Computed values

Compound	Case	Method	Bader charge of the reacting Cu atom at the transition state [e]	Bader charge of the reacting C atom at the transition state [e]	Bader charge of the reacting I atom at the transition state [e]
bare (111) face of copper	reaction EtI → I* + C2H5* (EtI = iodoethane), 0.88 nm² surface unit cell	r2SCAN+rVV10	-0.01	-0.07	-0.20